At the r2SCAN+rVV10 level, rubidium thulium scandium telluride (Rb₃Tm₂ScTe₆) (C2/m) shows an average electron effective mass of 0.60 mₑ.
According to r²SCAN, rubidium technetium fluoride (Rb₂TcF₆) (P-3m1) has an average electron effective mass of 44.00 mₑ.